First-principles data

## palmierite-type V2Sr3O8, indium-for-strontium substitution (10-fold site), x_In = 16.7%
AM05+U results
remark: doubtful
total magnetic moment per cell: 0.079 μ_B
highest spin magnetic moment among all atomic sites: 0.031 μ_B

## Zn2TiO4 (space group P4322), Si substituting for Zn (6-fold site), 1 in 8
DFT (PBEsol) results
total magnetic moment per cell: 1.996 μ_B
highest spin magnetic moment among all atomic sites: 0.520 μ_B

## RbCrCl3 (rubidium chromium chloride) (space group #2), neutral chromium vacancy defect (4-fold site), 30-atom simulation cell
GAM results
remark: not the ground state
total magnetic moment per cell: 18 μ_B
highest spin magnetic moment among all atomic sites: 3.778 μ_B

## Ga3P2As (space group #186), cadmium-for-gallium substitution (next to 1 As and 3 P), 1 out of 24
PBEsol+D3 results
remark: doubtful: the moment doesn't fit the electron count, so bands are partly filled on this k-mesh
total magnetic moment per cell: 0.538 μ_B
highest spin magnetic moment among all atomic sites: 0.072 μ_B

## Fe3Te8 (space group R-3), Cr substituting for Fe, 1 in 9
HSE06 hybrid DFT results
total magnetic moment per cell: 13.89 μ_B
highest spin magnetic moment among all atomic sites: 3.423 μ_B

## GdH2O2Cl (space group #11), neutral gadolinium vacancy defect, 24-atom simulation cell
PBEsol+U results
total magnetic moment per cell: 22 μ_B
highest spin magnetic moment among all atomic sites: 6.857 μ_B

## Al5GaAs2Sb4 (space group #156), neutral gallium vacancy defect, 48-atom simulation cell
HSE06 hybrid DFT results
remark: doubtful
total magnetic moment per cell: 0.500 μ_B
highest spin magnetic moment among all atomic sites: 0.056 μ_B

## In2Ge2O7 (space group Fd-3m), Sr substituting for In, 1 in 8
DFT-LDA results
total magnetic moment per cell: 0.999 μ_B
highest spin magnetic moment among all atomic sites: 0.069 μ_B